Formula; System; Functional; Remark; Result
clean GaN(10-10) surface; ordered monolayer of the carboxylic acid C13H10O2 (R-COOH → RCOO* + H*, R = biphenyl-4-yl, H* on a surface anion), coverage 4.06 molecules nm⁻², 2 per surface cell; BEEF-vdW on rev-vdW-DF2 geometries; "this kind of calculation missed its lab check; such changes were mostly too negative"; ΔWF upon coating (vacuum-level offset, band bending not included) -1.20 eV
pristine (111) facet of Rh; ordered monolayer of the amine C8H19N (R-NH2 → RNH2*, R = octyl), coverage 5.36 molecules nm⁻², 1 per surface cell; rev-vdW-DF2; "this kind of calculation missed its lab check; such changes were mostly too negative"; work-function modification Δϕ due to the coating -3.38 eV
bare (-111) surface of the monoclinic polymorph of ZrO2; ordered monolayer of the carboxylic acid C12H24O3 (R-COOH → RCOO* + H*, R = 11-hydroxyundecyl, H* on a surface anion), coverage 2.25 molecules nm⁻², 1 per surface cell; r2SCAN+rVV10 on rev-vdW-DF2 geometries; "this kind of calculation missed its lab check; such changes were mostly too negative"; ΔWF upon coating (vacuum-level offset, band bending not included) -1.99 eV
clean RuAl(110) surface; ordered monolayer of the alkyne C20H38 (R-C≡CH → RCC* + ½ H2, R = octadecyl), coverage 5.32 molecules nm⁻², 2 per surface cell; rev-vdW-DF2; "this kind of calculation missed its lab check; r2SCAN+rVV10's magnetism here may be an artefact; such changes were mostly too negative"; work-function modification Δϕ due to the coating -1.23 eV
bare Al(111); ordered monolayer of the phosphonic acid C10H6F17O3P (R-PO(OH)2 → RPO3* + H2, R = 1H,1H,2H,2H-perfluorodecyl), 2.42 molecules per nm², 1 per cell; rev-vdW-DF2; "this kind of calculation missed its lab check; such changes were mostly too negative; a thicker slab binds a little more weakly"; work-function modification Δϕ due to the coating 0.48 eV
clean wurtzite ZnO(10-10); ordered monolayer of the carboxylic acid C5H10O2 (R-COOH → RCOO* + H*, R = butyl, H* on a surface anion), coverage 2.98 molecules nm⁻², 1 per surface cell; optB88-vdW on rev-vdW-DF2 geometries; "this kind of calculation missed its lab check; such changes were mostly too negative"; ΔWF upon coating (vacuum-level offset, band bending not included) -0.82 eV
clean RuO2(110) surface; ordered monolayer of the alcohol C4H10O (R-OH → RO* + H*, R = butyl, H* on a surface anion), coverage 5.1 molecules nm⁻², 2 per surface cell; BEEF-vdW on rev-vdW-DF2 geometries; "this kind of calculation missed its lab check; r2SCAN+rVV10's magnetism here may be an artefact; such changes were mostly too negative; protons moved, so the layer isn't quite the equation's product; without spin, though the layer may be magnetic"; work-function modification Δϕ due to the coating -1.29 eV
bare Mo(110); ordered monolayer of the phosphonic acid C6H2F5O3P (R-PO(OH)2 → RPO3H* + ½ H2, R = pentafluorophenyl), 2.86 molecules per nm², 1 per cell; BEEF-vdW on rev-vdW-DF2 geometries; "this kind of calculation missed its lab check; such changes were mostly too negative"; work-function modification Δϕ due to the coating -0.63 eV